Calculated properties

crystal	space group	system	functional	workfunction [eV]
tetragonal Sr2Ti2O5	P4/mmm	(101) facet, top layer half a layer of Sr, then TiO	r2SCAN	2.53
L12 Ni3Ge	-	(110) facet, top layer half a layer of Ni, then NiGe	r2SCAN	4.32
trigonal Zr3CN2	P-3m1	(10-11) facet, top layer Zr, then C	r2SCAN	2.96
tetragonal ScTa4C4	I4/m	(110) facet, top layer half a layer of Sc, then TaC	r2SCAN	3.02
orthorhombic ErNiGa	Pnma	(001) facet, top layer Er, then Ni	r2SCAN	3.16
orthorhombic Sr3In5	Cmcm	(100) facet, top layer Sr3In5, then Sr3In5	r2SCAN	3.40
spinel ZnIn2O4	Fd-3m	(111) surface, ending in half a plane of In over Zn	r2SCAN	5.50
L12 YPd3	-	(110) facet, top layer half a layer of Pd, then YPd	r2SCAN	4.02
Fe3Co	I4/mmm	(101) surface, ending in half a plane of Fe over Fe and Co	r2SCAN	4.17
orthorhombic LaNi4Si	Cmmm	(001) facet, top layer LaNi2, then Ni2Si	r2SCAN	3.25
tetragonal SrPd2Si2	I4/mmm	(101) facet, top layer Pd, then Si	r2SCAN	4.92
orthorhombic Cr3AlB4	Pmmm	(010) facet, top layer CrAlB2, then Cr2B2	r2SCAN	4.63